r2SCAN+rVV10 predicts that a 3-atom magnesium nucleus on the clean InP(110) surface (most stable isomer not lying flat on the surface) (remark: may include a change of the surface itself) has a shortest Mg-Mg distance within the cluster of 3.10 Å, a shortest distance to a surface P atom of 2.50 Å, a net Bader charge on the cluster of 3.94 e, a net Hirshfeld spin moment on the cluster of 0.6 μB and an adhesion energy against the free cluster frozen in this shape (positive if bound) of 3.55 eV.